r2SCAN on r2SCAN+rVV10 geometries run on hydroxyl-covered MgO(111) bearing 13.1 bridge-bonded OH per nm², intact adsorbed InMe3, surface concentration Γ = 1.09 nm⁻² finished: E_vac(with adsorbate) − E_vac(without adsorbate) = 1.53 eV